- AuTe2I (Pmma, orthorhombic), biaxial ε∥ = -1%, (001) plane: PBEsol energy relative to the unstrained cell 1.208 meV/atom, mean in-plane stress, positive in tension -0.630 GPa
- h-BN (P63/mmc), +2% biaxial strain in the (0001) plane: GLLB-SC (remark: doubtful) hole mass (harmonic mean over directions) 1.084 m_e
- SrCo2ZrO6 (P4/mmm): optB88-vdW (remark: doubtful) density of states within about 0.2 eV of the Fermi level 0.462 states/eV per atom
- Li2GaAlGe2 (P-4m2, tetragonal): r2SCAN (remark: doubtful: it includes the strain energy of another functional's geometry) energy relative to the R3m order 0.697 meV/atom
- 1T-HfSe2 (P-3m1): rev-vdW-DF2 volume 24.8 Å³/atom
- CsPt2Se3 (R-3m, rhombohedral), biaxial ε∥ = +1%, (10-10) plane: LDA volume 27.3 Å³/atom
- Mg3HgSTe3 (P3m1): r2SCAN theoretical smallest direct gap 1.137 eV
- Ni3AgCu2Sn2 (Pmm2, orthorhombic): LDA theoretical band gap 0.00 eV
- Sc2InAlO6 (R3, rhombohedral), biaxial ε∥ = -2%, (0001) plane: r2SCAN lattice constant a 5.154 Å, lattice constant c 14.11 Å, density 5.030 g/cm³, mean distance to the nearest neighbour 1.963 Å, shortest distance from Sc to its first shell of neighbours 2.022 Å, longest distance from Sc to its first shell of neighbours 2.200 Å
- CoPdSi4 (P4/mmm): PBEsol volume 14.1 Å³/atom
- YCl3, sheet: rSCAN (remark: doubtful: it includes the strain energy of another functional's geometry) formation energy -2.61 eV/atom
- K2HgTiTe4 (I-42m, tetragonal), biaxial ε∥ = -3%, (001) plane: PBE lowest optical phonon at the zone centre (negative if imaginary) 30.46 cm⁻¹
- greenockite (cadmium sulfide): MACE-MPA-0+D3(BJ) (machine-learned potential) elastic constant C44 10.12 GPa, Poisson's ratio (Hill average) 0.405, longitudinal speed of sound in a polycrystal 3.866 km/s, transverse speed of sound in a polycrystal 1.547 km/s, elastic Debye temperature 177.7 K [experiment: C44 = 14.8 GPa (wurtzite), Poisson's ratio = 0.38, longitudinal speed of sound = 4.5 km/s (single crystal, 300 K, piezoelectrically active mode), transverse speed of sound = 1.8 km/s (300 K), Debye temperature = 219 K]
- PbSnAsBi (R3m, rhombohedral): revPBE formation energy 0.13 eV/atom
- Ga4TeSe3 (P3m1, trigonal): r2SCAN+rVV10 theoretical band gap 0.86 eV
- MgHgZn3Se5 (R3m, rhombohedral): PBE+D3 (remark: doubtful: the cell isn't fully relaxed) electron effective mass 0.07 m_e